Calculated properties

formula; system; functional; remark; result
Pca2_1 HfO2 (011) slab in vacuum (8 cation layers); polar axis c, with 2 × (O replaced by 2 F) on each face per 37 Å² cell; PBEsol on r2SCAN+rVV10 geometries; "not checked against measurements; includes the effect of the field from its faces' net charge"; "surface excess energy per unit area, averaged over the top and bottom surfaces and referenced to the crystal and free HF and H2O at 0 K -0.181 J/m²; energy with respect to the bulk monoclinic (P21/c) phase and isolated HF and H2O molecules at 0 K 7.6 meV per cation"
reaction AlH(N(CH3)2)2* → AlH(N(CH3)2)* + N(CH3)2* on Al/Sc-terminated Al3Sc(111); -; rev-vdW-DF2; this method missed its lab check; "activation barrier relative to the adsorbed reactant 0.73 eV; transition-state energy referenced to the vapour-phase reactant -1.38 eV"